Computed values

With r2SCAN, we obtain for antifluorite Li2Te (Fm-3m) a volumetric heat capacity at 298 K in the harmonic approximation (r2SCAN) of 1.62 MJ/(m³·K).